Simulation summary

Crystal; Case; Functional; Remark; Force acting on the projectile [eV/Å]; Projectile–C nearest-neighbor distance [Å]; Depth of the incident particle beneath the highest host atom (negative when above) [Å]; Kinetic energy of the projectile [eV]
graphite(0001); one impact of a neutral 14 eV Ar atom, incident at 45° from the normal, on a line that passes 1.47 Å from C at the top and 0.92 Å from C at the top, slab at 0 K, at the moment of the greatest force on the projectile; r²SCAN molecular dynamics; one trajectory, not a mean; 12.4; 2.02; -1.72; 7.75